Computed values

| Formula | Symmetry | Case | Functional | Remark | Result |
|---|---|---|---|---|---|
| AsTeY | P4/nmm, tetragonal | neutral vacancy on the arsenic sublattice, supercell size: 48 atoms | r2SCAN+SOC | - | density of states within about 0.4 eV of the Fermi energy 0.316 states/eV per atom |
| Al₆PtSr | P4/mmm, tetragonal | neutral hydrogen in an interstitial position, supercell size: 32 atoms | DFT (PBEsol) | - | density of states within about 0.4 eV of the Fermi energy 0.280 states/eV per atom |
| C₅Si₃TiW | P3m1, trigonal | - | GAM | doubtful: the cell's symmetry or starting geometry may have kept it from a lower structure | density of states within about 0.4 eV of the Fermi energy 0.310 states/eV per atom |
| Ag3Zn3Al | P63/m | neutral Zn-on-Al antisite, 28-atom cell | DFT (PBEsol) | doubtful | density of states within about 0.4 eV of the Fermi energy 0.235 states/eV per atom |
| RhSc₃ | Pnma, orthorhombic | - | optPBE-vdW | - | density of states within about 0.4 eV of the Fermi energy 1.065 states/eV per atom |
| Ca4Pt8Al5GaSi2 | Cmm2 | far pair | r2SCAN+D3(BJ)-ATM | - | density of states within about 0.4 eV of the Fermi energy 0.435 states/eV per atom; E_int of the pair (< 0 for attraction) 0.002 eV |
| Pd₇Sb₂Sn | Fmmm, orthorhombic | substitutional germanium impurity at the antimony site, 1 in every 6 substituted | r2SCAN meta-GGA | - | density of states within about 0.4 eV of the Fermi energy 0.333 states/eV per atom |
| CoRh₂W | Ama2, orthorhombic | neutral tungsten antisite on the cobalt site, supercell size: 32 atoms | r2SCAN meta-GGA | - | density of states within about 0.4 eV of the Fermi energy 0.613 states/eV per atom; electron spin polarization in an energy window around EF -6.67 %; largest atomic spin magnetic moment 1.558 μ_B |
| Cu₂Pd₅Sb | Fmmm, orthorhombic | neutral antimony antisite on the copper site (site 1 of 2), supercell size: 32 atoms | DFT (PBEsol) | - | density of states within about 0.4 eV of the Fermi energy 0.496 states/eV per atom |
| PtPd2Te6 | P-3m1 | - | DFT (PBEsol) | - | density of states within about 0.4 eV of the Fermi energy 0.440 states/eV per atom |
| Br₅K₂Ni | P4/mmm, tetragonal | - | DFT-LDA | - | density of states within about 0.4 eV of the Fermi energy 0.285 states/eV per atom |
| EuInPt₄ | F4̄3m, cubic | substitutional lanthanum impurity at the europium site, 1 in every 4 substituted | DFT (PBEsol) | - | density of states within about 0.4 eV of the Fermi energy 1.213 states/eV per atom; electron spin polarization in an energy window around EF 67.45 %; total spin magnetic moment of the cell 19.81 μ_B; largest atomic spin magnetic moment 6.613 μ_B |